- hexagonal Ca2VIr3 (space group P63/mmc): PET-OMAD-S (machine-learned potential) ΔHf -0.44 eV atom⁻¹
- tetragonal AgHg2AlS4 (space group I-42m): PBEsol ΔHf -0.48 eV atom⁻¹
- orthorhombic Ru2Ni3Si5 (space group Cmmm): r2SCAN ΔHf -0.38 eV atom⁻¹
- SrPt2CuSi2 (space group P-3m1): MACE-MPA-0 (machine-learned potential) ΔHf -0.72 eV atom⁻¹
- tetragonal La4Al3O10 (space group I4/mmm): r2SCAN ΔHf -3.52 eV atom⁻¹
- cubic CsRbNb2N4 (space group F-43m): BEEF-vdW ΔHf -0.82 eV atom⁻¹
- monoclinic Mo2PtSe6 (space group C2/m): mBEEF (remark: doubtful: it includes the strain energy of another functional's geometry) ΔHf -0.43 eV atom⁻¹
- orthorhombic CuSn2 (space group Pnma): r²SCAN+SOC ΔHf 0.12 eV atom⁻¹
- B12SbP (space group R3m): r2SCAN (remark: doubtful: it includes the strain energy of another functional's geometry) ΔHf -0.14 eV atom⁻¹
- monoclinic Pd3Rh4PtAg4 (space group Cm): MACE-MPA-0 (machine-learned potential) ΔHf 0.10 eV atom⁻¹
- trigonal NiCu5 (space group P-3m1): HSE06 (remark: doubtful: it includes the strain energy of another functional's geometry) ΔHf 0.01 eV atom⁻¹
- tetragonal Ti3TaRu2 (space group P4/mmm): r²SCAN+SOC ΔHf -0.56 eV atom⁻¹
- monoclinic Ga6S6TeSe2 (space group C2/m): rev-vdW-DF2 ΔHf -0.52 eV atom⁻¹
- CdAt2 (space group R-3m), sheet, 1 layer: LDA ΔHf -0.56 eV atom⁻¹
- HfTa3V8 (space group P3m1): r2SCAN ΔHf -0.09 eV atom⁻¹
- tetragonal Ag4SnSe5 (space group I4/m): BEEF-vdW (remark: doubtful: it includes the strain energy of another functional's geometry) ΔHf -0.11 eV atom⁻¹
- tetragonal Zr3Fe (space group P4/mmm): PET-OMat-S (machine-learned potential) ΔHf -0.07 eV atom⁻¹
- tetragonal MgIr2O6 (space group P42/mnm): MACE-MPA-0 (machine-learned potential) ΔHf -1.33 eV atom⁻¹
- monoclinic NiAg2CuIr3 (space group Cm): PBEsol ΔHf 0.36 eV atom⁻¹
- monoclinic LiSbO2 (space group P21/m): PBEsol ΔHf -1.65 eV atom⁻¹
- tetragonal TlCdF2Cl (space group P4mm): r²SCAN+rVV10 ΔHf -1.94 eV atom⁻¹
- monoclinic TiCo2NiSi2 (space group P21/m): HSE06 (remark: doubtful: it includes the strain energy of another functional's geometry) ΔHf -0.49 eV atom⁻¹
- monoclinic GaAl2Te3 (space group C2/m): PBEsol+D3(BJ) ΔHf -0.24 eV atom⁻¹
- rhombohedral SrNiCuSi (space group R3m): HSE06 (remark: doubtful: it includes the strain energy of another functional's geometry) ΔHf -0.38 eV atom⁻¹